Within rev-vdW-DF2, the band of the Si-O stretch of OH bonded to Hf and Si (one mode per cell) at the reacting site after the step Hf-O-H* + AlMe3 → Hf-O-AlMe2* + CH4 (earlier: HfCl4 binds at O-H and loses Cl as HCl, then H2O replaces the grafted group's Cl with OH, releasing HCl (three times)) on α-cristobalite SiO2(101) with 4.9 single silanols per nm² (1.6 nm² cell) (remark: such values missed their lab check in r2SCAN+rVV10; the product may have lower forms) is found to have a harmonic frequency of 782 cm-1.